With DFT (PBEsol), we obtain for ordered Li2Sn0.5Si0.5P2 (Amm2, No. 38) (P = 6 GPa) a longest Li–neighbour distance in the first coordination sphere of 2.510 angstrom and a volume strain εV of -10.45 %.
With DFT (PBE), we obtain for LiH2OCl (Cmcm, No. 63) (ε_biax = -0.75% in the (100) plane) a longest Li–neighbour distance in the first coordination sphere of 2.053 angstrom and an εzz (z normal to the (100) plane) of 0.492 %.
With DFT (PBE), we obtain for Li3SnC2 (Imm2, No. 44) (P = 4 GPa) a longest Li–neighbour distance in the first coordination sphere of 2.287 angstrom and a volume strain εV of -12.53 %.
Calculations on AgLiS (Cmcm, No. 63) (ε_biax = -1% in the (010) plane) with DFT-LDA yield a longest Li–neighbour distance in the first coordination sphere of 2.403 angstrom and an εzz (z normal to the (010) plane) of 0.709 %.
With DFT (PBE), we obtain for NaLiNi2O4 (C2/m) (-2% biaxial strain in the (001) plane) a longest Li–neighbour distance in the first coordination sphere of 2.250 angstrom and an εzz (z normal to the (001) plane) of 2.013 %.
With DFT (PBE), we obtain for Na7LiB4O10 (P1) a longest Li–neighbour distance in the first coordination sphere of 2.274 angstrom.
With DFT (PBEsol), we obtain for LN (C2/m, No. 12) (uniaxial strain ε = +0.8% along [010]) a longest Li–neighbour distance in the first coordination sphere of 2.065 angstrom and a mean lateral strain ε_lat of -0.054 %.
Calculations on LiC (Immm) (-1.5% uniaxial strain along [001]) with DFT (PBE) yield a longest Li–neighbour distance in the first coordination sphere of 2.535 angstrom and a mean lateral strain ε_lat of 0.221 %.
Calculations on LiSbS2 (Pmmm, No. 47) with DFT (PBEsol) yield a longest Li–neighbour distance in the first coordination sphere of 2.404 angstrom.
With DFT (PBEsol), we obtain for Li2NiTiS4 (P2/m) (+2% uniaxial strain along [001]) a longest Li–neighbour distance in the first coordination sphere of 2.962 angstrom and a mean lateral strain ε_lat of -0.439 %.
Calculations on ordered LiTa0.5Nb0.5O3 (C2, No. 5) (ε_biax = -1% in the (100) plane) with r2SCAN meta-GGA yield a longest Li–neighbour distance in the first coordination sphere of 2.085 angstrom and an εzz (z normal to the (100) plane) of 0.128 %.
Calculations on lithium metasilicate (Cmc2_1, No. 36) with DFT-LDA yield a longest Li–neighbour distance in the first coordination sphere of 2.098 angstrom.
Calculations on alpha-lithium metaborate (ε_biax = -1.5% in the (001) plane) with r2SCAN meta-GGA yield a longest Li–neighbour distance in the first coordination sphere of 1.966 angstrom.
Calculations on Li4TeO5 (P-1) (-3% biaxial strain in the (010) plane) with DFT (PBEsol) yield a longest Li–neighbour distance in the first coordination sphere of 2.562 angstrom and an εzz (z normal to the (010) plane) of 2.606 %.
Calculations on LiCaN (Pnma, No. 62) with DFT (PBEsol) yield a longest Li–neighbour distance in the first coordination sphere of 2.150 angstrom.
Calculations on lithium tellurite (C2/c, No. 15) (ε_biax = -1.2% in the (001) plane) with PBE+D3(BJ) yield a longest Li–neighbour distance in the first coordination sphere of 1.983 angstrom and an εzz (z normal to the (001) plane) of 0.780 %.
Calculations on Li2CuW2O8 (P-1) with DFT (PBE) yield a longest Li–neighbour distance in the first coordination sphere of 2.191 angstrom.